Simulation summary

## ordered Cd0.5Zn0.5O (#115), uniaxial strain ∥ [100]: +1.5%, transverse dimensions constant
DFT-LDA results
energy relative to the unstrained structure: 1.536 meV per atom
σ (uniaxial, tension positive): 2.739 GPa

## GaAlNP (#187)
SevenNet-0 (machine-learned potential) results
average volume per atom: 14.8 Å³ per atom

## ThPd2H2 (#191)
DFT (PBEsol) results
density of states N(E) averaged over approximately EF ± 0.2 eV: 0.440 states/eV per atom

## Co3PtNi3 (#160), -1% uniaxial deformation along [0001]
EAM (force field) results
average volume per atom: 11.5 Å³ per atom

## CsLuSn2O6 (I-42m)
HSE06@PBE results
calculated bandgap: 2.38 eV

## wurtzite aluminum nitride (#186), +1% uniaxial deformation along [11-20]
DFT (PBEsol) results
a-axis lattice constant: 3.114 Å
c-axis lattice parameter: 4.973 Å
calculated density: 3.238 g/cm³
average nearest-neighbor distance ⟨dNN⟩: 1.893 Å
shortest N–neighbor distance in the first coordination shell: 1.893 Å
d_max from N to its first coordination shell: 1.905 Å
experiment: unstrained AlN (hexagonal, P63mc): density 3.26 g/cm³ (theoretical); unstrained AlN (wurtzite, P63mc): a = 3.11, c = 4.97 Å

## ThSbTe (P4/nmm), +2% biaxial strain in the (100) plane
DFT-LDA results
remark: doubtful
density of states N(E) averaged over approximately EF ± 0.2 eV: 0.508 states/eV per atom

## LiGaO2 (Pna21)
MS2 results
remark: doubtful: it includes the strain energy of another functional's geometry
ΔEf: -1.99 eV per atom